Simulation summary

a-InGaZnO4 obtained at a quenching rate of 3 K ps⁻¹, O atom (bonded to 2 Ga and 1 Zn; 2.86 Å from the defect) at an O vacancy (charge 0; the missing O was bonded to 1 In, 1 Ga and 2 Zn; nearest metals Ga at 1.6 Å, Zn at 1.9 Å, Zn at 2.5 Å, In at 2.5 Å and Ga at 3.5 Å); r2SCAN meta-GGA (remark: such values missed their lab check; a learned potential made the glass); quadrupole coupling C_Q of ¹⁷O: 4.16 MHz; field-gradient asymmetry η: 0.45